DFT results

V_Nb⁰ in ordered Ta0.5Nb0.5W3 (Cmmm) (32-atom cell, from the pure elements) was studied in GGA-PBEsol, where its energy of formation equals 4.70 eV.
Within r²SCAN, the (100) surface of CdIn2GeAs4 (I-42m) (6.0 Å film) is found to have an E_vac − E_VBM of 5.15 eV.
Within HSE, a neutral Ti-on-Ta antisite in K3TiTa2O9 (P-3m1) (30-atom cell, from the pure elements) (remark: doubtful: it includes the strain energy of another functional's geometry) is found to have an energy of formation of 3.00 eV.
Within r²SCAN+rVV10, SnPtSSe3 (Cm) (remark: doubtful: it includes the strain energy of another functional's geometry) is found to have a formation energy of -0.48 eV per atom.